Calculated properties

When zinc blende beryllium sulfide (space group F-43m) is calculated with PET-OMat-S (machine-learned potential), the lattice thermal conductivity (κ_xx + κ_yy + κ_zz)/3 at 300 K is 163.8 W/m·K and the orientation-averaged phonon thermal conductivity at 300 K for isotopically pure material is 176.6 W/m·K.

We ran DFT (r2SCAN) on ordered Mg0.4Zn0.6O (space group I-4m2) (-3% biaxial strain in the (001) plane) and found that its lattice thermal conductivity (κ_xx + κ_yy + κ_zz)/3 at 300 K is 29.90 W/m·K, its κ_L (⊥ c, 300 K) is 35.23 W/m·K and its orientation-averaged phonon thermal conductivity at 300 K for isotopically pure material is 32.20 W/m·K.